HSE06+SOC run on Bi2WO6 (Pca21), electrons finished: Seebeck coefficient at 300 K and a carrier concentration of 1e+18 cm⁻³ = -534 μV/K, Seebeck coefficient at 300 K and a carrier concentration of 1e+19 cm⁻³ = -337 μV/K, Seebeck coefficient at 300 K and a carrier concentration of 1e+20 cm⁻³ = -154 μV/K, Seebeck coefficient at 300 K and a carrier concentration of 1e+21 cm⁻³ = -35 μV/K